{"formula": "MgRh2PdC", "sg": "P4/mmm", "xc": "r2SCAN", "mean Bader charge (Mg) [e]": 1.62, "mean Bader charge (Rh) [e]": -0.29, "mean Bader charge (Pd) [e]": -0.31, "mean Bader charge (C) [e]": -0.73}